Calculated properties

ωB97M-V/SMD//B3LYP-D4 run on Ge(SiH3)3-H + HF2⁻ (aqueous Ge-H cleavage, SiGe cluster model), extra explicit H2O: 3, etchant: 1 mol/L, pathway: direct, no adduct (remark: this method missed its lab check) finished: electronic complexation energy (reactant complex minus separated reactants) = -21.7 kJ/mol, electronic energy of the transition state relative to the separated reactants (Ge-F forms, Ge-H breaks and H transfer) = 85.0 kJ/mol, product complex (PC) electronic energy relative to infinitely separated reactants = -15.0 kJ/mol
ωB97M-V/SMD//B3LYP-D4 run on HF2⁻-induced splitting of SiHF2-GeH3 (SiGe model cluster) at its Si–Ge bond under aqueous conditions, 3 extra explicit H2O, [etchant] = 1 M, associative pathway (remark: this method missed its lab check) finished: electronic complexation energy (reactant complex minus separated reactants) = -27.4 kJ/mol, electronic energy change from the separated reactants to the first transition state (forming the Si-F bond) = -33.3 kJ/mol, ΔEel (separated reactants → INT1 adduct) = -70.6 kJ/mol, electronic energy of the second transition state relative to the separated reactants (Si-F forms and H transfer) = -41.7 kJ/mol, electronic energy of the second intermediate (adduct) relative to the isolated reactants = -57.8 kJ/mol, electronic energy change from the separated reactants to transition state 3 (Si-Ge bond dissociation) = -40.9 kJ/mol